First-principles data

Task: estimate the PET-MAD-S 1.6 (machine-learned potential) result for hexagonal LiBa6Sc (space group P-6m2) (remark: without LO-TO splitting).
Answer: top zone-centre optical mode 170 cm⁻¹